Calculated properties

Within GGA-PBEsol, BeHgS2 (No. 122) is found to have a formation energy per atom of -0.63 eV/atom.

Within SCAN, MgZnPoTe (No. 9) is found to have an effective mass of electrons of 0.09 m_0.

Within r²SCAN, SrTiNiAs2 (I-4m2) is found to have an a-axis length of 3.966 angstrom, a length of lattice vector c of 12.91 angstrom, a mass per unit volume of 5.626 g/cm³ and a mean nearest-neighbor separation of 2.632 angstrom.

CuGa3P2S2 (No. 115) was studied in GGA-PBEsol (remark: doubtful), where its static dielectric constant ε0 equals 12.3.